DFT results

r2SCAN+rVV10 gives hexagonal AgK$_5$S$_3$ (space group P$\bar{6}$2m, hexagonal) an electron effective mass m* of 0.34 m₀.